In-Ga-Zn oxide (amorphous, 1:3:6 metal atomic ratio), Zn atom (bonded to 4 O; 3.75 Å from the defect) at an O vacancy holding two H (charge +2; as one H on metal and a hydroxyl; the missing O was bonded to 1 Ga and 3 Zn; nearest metals Ga at 1.7 Å, Zn at 2.0 Å, Zn at 2.1 Å, Zn at 2.4 Å and Ga at 3.3 Å) / HSE06 on r2SCAN geometries (remark: such values missed their lab check; a learned potential made the glass; includes a lasting rearrangement of the glass) / quadrupole coupling C_Q of ⁶⁷Zn 26.3 MHz
amorphous InGaZnO4 (cooled at 3 K/ps), Zn atom (bonded to 5 O at 1.91 to 2.45 Å), defect-free, quenched sample 1 / r2SCAN with semicore states (remark: such values missed their lab check; a learned potential made the glass; the sign means little, as η is near 1) / quadrupole coupling C_Q of ⁶⁷Zn 19.5 MHz
amorphous In-Zn oxide (In:Zn = 2:1), Zn atom (bonded to 4 O; 3.49 Å from the defect) at an O vacancy holding two H (charge +2; as one H on metal and a hydroxyl; the missing O was bonded to 2 In and 2 Zn; nearest metals In at 2.0 Å, Zn at 2.1 Å, In at 2.7 Å, Zn at 3.3 Å and Zn at 3.4 Å) / HSE06 on r2SCAN geometries (remark: such values missed their lab check; a learned potential made the glass) / quadrupole coupling C_Q of ⁶⁷Zn -25.2 MHz
amorphous In-Ga-Zn oxide (In:Ga:Zn = 4:2:3), Zn atom (bonded to 4 O at 1.89 to 2.03 Å), defect-free, quenched sample 3 / r2SCAN with semicore states (remark: such values missed their lab check; a learned potential made the glass) / quadrupole coupling C_Q of ⁶⁷Zn 15.4 MHz
In-Ga-Zn oxide (amorphous, 3:1:2 metal atomic ratio), Zn atom (neighbours O at 1.89, 2.03 and 2.08 Å; H at 1.63 Å; nearest metal Ga at 2.99 Å; 1.63 Å from the defect) at an O vacancy holding two H (charge 0; as two H on metals; the missing O was bonded to 1 In, 1 Ga and 2 Zn; nearest metals Zn at 1.9 Å, Ga at 1.9 Å, Zn at 2.2 Å, In at 2.8 Å and Ga at 3.4 Å) / LAK on r2SCAN geometries (remark: such values missed their lab check; a learned potential made the glass) / quadrupole coupling C_Q of ⁶⁷Zn 27.0 MHz / field-gradient asymmetry η 0.51
In-Ga-Zn oxide (amorphous, 2:2:1 metal atomic ratio), Zn atom (bonded to 4 O; 2.95 Å from the defect) at interstitial H (charge -1; as a hydroxyl; nearest metals Zn at 2.5 Å, Ga at 2.5 Å, In at 2.8 Å, Zn at 2.8 Å and In at 3.0 Å) / LAK on r2SCAN geometries (remark: such values missed their lab check; a learned potential made the glass; metals trap two of the electrons, and in HSE06 such forms are almost never as stable as charge +1) / quadrupole coupling C_Q of ⁶⁷Zn 13.4 MHz
In-Ga-Zn oxide (amorphous, 1:1:4 metal atomic ratio), Zn atom (bonded to 4 O at 1.86 to 2.08 Å), sample 1, generated by quenching, no defect introduced / r2SCAN with semicore states (remark: such values missed their lab check; a learned potential made the glass) / quadrupole coupling C_Q of ⁶⁷Zn -25.1 MHz
a-GaZnO (Ga:Zn = 1:2), Zn atom (bonded to 4 O; 3.69 Å from the defect) at an O vacancy holding two H (charge +2; as one H on metal and a hydroxyl; the missing O was bonded to 2 Ga and 1 Zn; nearest metals Ga at 1.8 Å, Ga at 1.9 Å, Zn at 2.3 Å, Zn at 2.7 Å and Zn at 3.6 Å) / LAK on r2SCAN geometries (remark: such values missed their lab check; a learned potential made the glass) / quadrupole coupling C_Q of ⁶⁷Zn 10.5 MHz
a-GaZnO (Ga:Zn = 1:5), Zn atom (bonded to 4 O at 1.89 to 2.20 Å), sample 2, generated by quenching, no defect introduced / r2SCAN with semicore states (remark: such values missed their lab check; a learned potential made the glass) / quadrupole coupling C_Q of ⁶⁷Zn 22.0 MHz
a-InZnO (In:Zn = 1:3), Zn atom (bonded to 4 O; 3.55 Å from the defect) at an O vacancy holding one H (charge +1; as H on metal; the missing O was bonded to 1 In and 3 Zn; nearest metals Zn at 1.9 Å, Zn at 2.0 Å, In at 2.3 Å, Zn at 2.4 Å and Zn at 3.1 Å) / HSE06 on r2SCAN geometries (remark: such values missed their lab check; a learned potential made the glass; the sign means little, as η is near 1) / quadrupole coupling C_Q of ⁶⁷Zn -22.5 MHz
amorphous In-Ga-Zn oxide (In:Ga:Zn = 3:1:1), Zn atom (bonded to 4 O; 3.94 Å from the defect) at an O vacancy holding one H (charge -1; as H on metal; the missing O was bonded to 2 In and 2 Zn; nearest metals Ga at 1.6 Å, In at 1.6 Å, Zn at 2.1 Å, Ga at 3.2 Å and Zn at 3.4 Å) / HSE06 on r2SCAN geometries (remark: such values missed their lab check; a learned potential made the glass; it may ionize in a larger cell; metals trap two of the electrons, and in HSE06 such forms are almost never as stable as charge +1; the sign means little, as η is near 1) / quadrupole coupling C_Q of ⁶⁷Zn -13.0 MHz
amorphous In-Zn oxide (In:Zn = 1:2), Zn atom (bonded to 4 O; 3.69 Å from the defect) at an O vacancy holding one H (charge -1; as H on metal; the missing O was bonded to 1 In and 3 Zn; nearest metals In at 1.9 Å, Zn at 1.9 Å, Zn at 2.3 Å, Zn at 2.4 Å and Zn at 3.6 Å) / LAK on r2SCAN geometries (remark: such values missed their lab check; a learned potential made the glass; it may ionize in a larger cell; metals trap two of the electrons, and in HSE06 such forms are almost never as stable as charge +1) / quadrupole coupling C_Q of ⁶⁷Zn -20.2 MHz
In-Ga-Zn oxide (amorphous, 2:1:1 metal atomic ratio), Zn atom (bonded to 4 O; 2.83 Å from the defect) at an O vacancy (charge 0; the missing O was bonded to 1 In, 1 Ga and 2 Zn; nearest metals In at 1.5 Å, Ga at 1.8 Å, Zn at 1.8 Å, Zn at 2.8 Å and Ga at 3.7 Å) / LAK on r2SCAN geometries (remark: such values missed their lab check; a learned potential made the glass) / quadrupole coupling C_Q of ⁶⁷Zn -22.5 MHz
amorphous In-Ga-Zn oxide (In:Ga:Zn = 1:3:2), Zn atom (bonded to 5 O at 1.95 to 2.32 Å), defect-free, quenched sample 4 / HSE06 on r2SCAN geometries (remark: such values missed their lab check; a learned potential made the glass) / quadrupole coupling C_Q of ⁶⁷Zn 22.2 MHz
In-Ga-Zn oxide (amorphous, 1:1:2 metal atomic ratio), Zn atom (bonded to 4 O at 1.91 to 2.04 Å), sample 3, generated by quenching, no defect introduced / r2SCAN with semicore states (remark: such values missed their lab check; a learned potential made the glass) / quadrupole coupling C_Q of ⁶⁷Zn 19.7 MHz